First-principles data

isolated Pt atom on substrate-free 1T-ZrS2 single layer with a cross-layer S vacancy pair on nearest-neighbour top and bottom sites; rev-vdW-DF2 on r²SCAN+rVV10 geometries (remark: not checked against measurements; the empty opening is metastable; assumes that the spin changes freely; leaving the opening costs more); barrier to pass through the sheet from where it lands: 1.14 eV
one Ni atom on free-standing monolayer 1H-MoS2 with one S vacancy in the upper face; RPBE on r²SCAN+rVV10 geometries (remark: not checked against measurements); barrier to pass through the sheet from where it lands (from above): 4.30 eV; barrier to pass through the sheet from where it lands (from below): 3.38 eV
single K atom on free-standing monolayer 1H-WS2 with a single W vacancy; r²SCAN+rVV10 (remark: not checked against measurements); barrier to pass through the sheet from where it lands: 3.07 eV
one cesium atom on an unsupported 1H-phase MoSe2 monolayer with one selenium vacancy on the upper side; rev-vdW-DF2 on r²SCAN+rVV10 geometries (remark: not checked against measurements); barrier to pass through the sheet from where it lands (from above): 9.26 eV; barrier to pass through the sheet from where it lands (from below): 8.79 eV
free-standing monolayer 1T-PtSe2 with one Pt vacancy and one adsorbed Mo atom; RPBE on r²SCAN+rVV10 geometries (remark: not checked against measurements; a trap on the path costs more to leave; leaving the opening costs more); barrier to pass through the sheet from where it lands (from above): 0.19 eV; barrier to pass through the sheet from where it lands (from below): 2.93 eV
isolated Mn atom on substrate-free 1T-ZrS2 single layer with a cross-layer S vacancy pair on nearest-neighbour top and bottom sites; rev-vdW-DF2 on r²SCAN+rVV10 geometries (remark: not checked against measurements; the empty opening is metastable); barrier to pass through the sheet from where it lands: 1.24 eV
Ti adatom on free-standing O-doped 1H-WSe2 monolayer (one upper-face Se replaced by O); RPBE on r²SCAN+rVV10 geometries (remark: not checked against measurements; a trap on the path costs more to leave; from below, a trap on the path costs more to leave; assumes that the spin changes freely); barrier to pass through the sheet from where it lands (from above): 2.28 eV; barrier to pass through the sheet from where it lands (from below): 1.17 eV
single Na atom on freestanding GaS monolayer with one S vacancy in the top S layer; r²SCAN+rVV10 (remark: not checked against measurements); barrier to pass through the sheet from where it lands (from above): 3.14 eV; barrier to pass through the sheet from where it lands (from below): 3.27 eV
one K atom on free-standing monolayer 1H-WSe2 with one W vacancy; r²SCAN+rVV10 (remark: not checked against measurements); barrier to pass through the sheet from where it lands (from above): 2.77 eV; barrier to pass through the sheet from where it lands (from below): 2.77 eV
single Ru atom on freestanding pristine monolayer 1H-MoS2; RPBE on r²SCAN+rVV10 geometries (remark: not checked against measurements; assumes that the spin changes freely); barrier to pass through the sheet from where it lands: 3.54 eV
In adatom on free-standing O-doped 1H-MoTe2 monolayer (one upper-face Te replaced by O); rev-vdW-DF2 on r²SCAN+rVV10 geometries (remark: not checked against measurements); barrier to pass through the sheet from where it lands (from above): 3.52 eV; barrier to pass through the sheet from where it lands (from below): 2.98 eV
one Ru atom on free-standing pristine monolayer 1T-TiS2; RPBE on r²SCAN+rVV10 geometries (remark: not checked against measurements; assumes that the spin changes freely); barrier to pass through the sheet from where it lands: 1.33 eV; barrier to pass through the sheet from its deepest site: 1.58 eV
one Cr atom on free-standing monolayer 1H-WSe2 with one W vacancy; r²SCAN+rVV10 (remark: not checked against measurements; the atom falls into the opening, which then holds it; a hop in from further out wasn't calculated; leaving the opening costs more); barrier to pass through the sheet from where it lands (from above): 0.00 eV; barrier to pass through the sheet from where it lands (from below): 0.00 eV
Li on free-standing pristine 1L 1H-WSe2 under +4% biaxial strain (tensile); rev-vdW-DF2 on r²SCAN+rVV10 geometries (remark: not checked against measurements); barrier to pass through the sheet from where it lands: 2.60 eV
one Bi atom on free-standing pristine monolayer GaS; RPBE on r²SCAN+rVV10 geometries (remark: not checked against measurements; assumes that the spin changes freely); barrier to pass through the sheet from where it lands: 3.58 eV
one Cs atom on free-standing monolayer 1H-MoS2 with O in place of one S of the upper face; HSE06+rVV10 on r²SCAN+rVV10 geometries (remark: not checked against measurements); barrier to pass through the sheet from where it lands (from above): 12.54 eV; barrier to pass through the sheet from where it lands (from below): 12.04 eV
single Pd atom on free-standing monolayer 1H-TaS2 with a single Ta vacancy; RPBE on rev-vdW-DF2 geometries (remark: not checked against measurements; a trap on the path costs more to leave; leaving the opening costs more); barrier to pass through the sheet from where it lands: 0.17 eV
one Bi atom on free-standing monolayer 1H-TaS2 with one Ta vacancy; r²SCAN+rVV10 on rev-vdW-DF2 geometries (remark: not checked against measurements; leaving the opening costs more; noisy, as this method makes the sheet falsely magnetic); barrier to pass through the sheet from where it lands: 1.18 eV
one Pb atom on free-standing monolayer 1H-MoS2 with a 21.8° tilt boundary of pentagons and heptagons, with S-S bonds; RPBE on r²SCAN+rVV10 geometries (remark: not checked against measurements); barrier to pass through the sheet from where it lands: 3.38 eV
one Cs atom on free-standing monolayer 1H-WSe2 with two Se vacancies, one in each face and as close as they can be; rev-vdW-DF2 on r²SCAN+rVV10 geometries (remark: not checked against measurements); barrier to pass through the sheet from where it lands: 6.77 eV
Ru adatom on free-standing O-doped 1H-MoTe2 monolayer (one upper-face Te replaced by O); r²SCAN+rVV10 (remark: not checked against measurements; a trap on the path costs more to leave; from below, a trap on the path costs more to leave; assumes that the spin changes freely); barrier to pass through the sheet from where it lands (from above): 1.53 eV; barrier to pass through the sheet from where it lands (from below): 0.30 eV
one Zn atom on free-standing graphene with a single C vacancy whose 3 rim atoms are replaced by N; rev-vdW-DF2 on r²SCAN+rVV10 geometries (remark: not checked against measurements; leaving the opening costs more); barrier to pass through the sheet from where it lands: 1.31 eV
one Ir atom on free-standing monolayer h-BN with a single B vacancy whose 3 rim atoms are replaced by O; rev-vdW-DF2 on r²SCAN+rVV10 geometries (remark: not checked against measurements); barrier to pass through the sheet from where it lands: 1.82 eV
single Pb atom on freestanding monolayer h-BN with one N vacancy; r²SCAN+rVV10 (remark: not checked against measurements); barrier to pass through the sheet from where it lands (from above): 6.52 eV; barrier to pass through the sheet from where it lands (from below): 6.52 eV